SevenNet-0 (machine-learned potential) gives MoMg3N4 [Pmn21, orthorhombic] (under biaxial strain of -0.75% in the (010) plane) a strain energy Es of 0.676 meV atom⁻¹ and a direction-averaged in-plane stress σip (positive for tension) of -1.091 GPa.